First-principles data

Compound & Space group & Theory & Result \\
\hline
Hf$_3$NiPd$_3$As$_4$ & Pm, no. 6 & r²SCAN & shortest Ni–As distance 2.36 Å; shortest Pd–As distance 2.48 Å; shortest Hf–As distance 2.66 Å \\
Zr3Zn5 & Cmcm & r²SCAN & distance between nearest zinc atoms 2.54 Å; shortest Zr–Zn distance 2.71 Å \\
CrU$_2$Se$_6$ & P2$_1$/c, no. 14 & r²SCAN & shortest Cr–Se distance 2.50 Å; shortest U–Se distance 2.78 Å \\
LaTiVO$_6$ & P3, no. 143 & r²SCAN & shortest V–O distance 1.75 Å; shortest Ti–O distance 1.84 Å; shortest La–O distance 2.39 Å \\